Simulation summary

The (100) surface of Ni2Te3O8 in C2/c was studied in DFT (r2SCAN), where its specific surface energy equals 0.52 J/m^2. Within DFT (r2SCAN), Si16BC14N(100) surface in Pmm2, #25 (remark: may be polar) is found to have a specific surface energy of 3.07 J/m^2. Within DFT (r2SCAN), the (103) surface of MgBeSe2 in I-42d is found to have a specific surface energy of 0.66 J/m^2. Within DFT (r2SCAN), DyNi4B(11-22) surface in P6/mmm, #191 (no spin) is found to have a specific surface energy of 2.14 J/m^2. SmNi2P2(001) surface in I4/mmm, #139 (no spin) was studied in DFT (r2SCAN), where its specific surface energy equals 1.42 J/m^2. sulphur tetrafluoride(151) surface in Fdd2, #43 was studied in r2SCAN+rVV10, where its specific surface energy equals 0.09 J/m^2. Within r2SCAN+rVV10, BPH4(100) surface in Pmma, #51 is found to have a specific surface energy of 0.11 J/m^2. HoRuGe(101) surface in Pnma, #62 was studied in DFT (r2SCAN), where its specific surface energy equals 1.25 J/m^2. The (110) surface of SiO2 in I-43m was studied in DFT (r2SCAN), where its specific surface energy equals 1.52 J/m^2. Experiment gives SiO2 (amorphous) a mean surface energy of 0.26 J/m² (296 K, total surface energy, anhydrous, heat of solution). Within DFT (r2SCAN), the (103) surface of TlCu4TeSe2 in P4/mmm is found to have a specific surface energy of 0.26 J/m^2. half-Heusler yttrium palladium bismuthide(310) surface was studied in DFT (r2SCAN), where its specific surface energy equals 1.14 J/m^2. CuTcO4(112) surface in I-4, #82 was studied in r2SCAN+U, where its specific surface energy equals 0.18 J/m^2. lead scandium antimonate(20-25) surface in R3, #146 was studied in DFT (r2SCAN) (remark: may be polar), where its specific surface energy equals 1.23 J/m^2. Within DFT (r2SCAN), rubidium trimolybdate(100) surface in C2/c, #15 is found to have a specific surface energy of 0.20 J/m^2. Ag2HgSiSe3S(001) surface in Cm, #8 was studied in r2SCAN+rVV10, where its specific surface energy equals 0.38 J/m^2. Within r2SCAN+U+rVV10, strontium nickelate(20-1) surface in C2/m, #12 (no spin) (remark: may be polar) is found to have a specific surface energy of 1.58 J/m^2. Within DFT (r2SCAN), PZT 50/50(10-10) surface in R3m, #160 is found to have a specific surface energy of 1.02 J/m^2. The (11-21) surface of AgTe2 in P-3m1 was studied in r2SCAN+rVV10, where its specific surface energy equals 0.40 J/m^2. magnesium cobaltite(001) surface in P4122, #91 was studied in DFT (r2SCAN) (remark: may be polar), where its specific surface energy equals 1.53 J/m^2. Mg4Cu20CdZn15(01-15) surface in R-3m, #166 was studied in DFT (r2SCAN), where its specific surface energy equals 1.20 J/m^2. Within r2SCAN+rVV10, Mo2Tc(01-11) surface in P-3m1, #164 is found to have a specific surface energy of 3.37 J/m^2. MgNi3Rh3P4(11-22) surface in P-6m2, #187 (no spin) was studied in DFT (r2SCAN), where its specific surface energy equals 1.32 J/m^2. SnBi2Sb2(0001) surface in P-3m1, #164 was studied in DFT (r2SCAN), where its specific surface energy equals 0.16 J/m^2. YCo4Ga(041) surface in Cmmm, #65 was studied in DFT (r2SCAN), where its specific surface energy equals 1.93 J/m^2.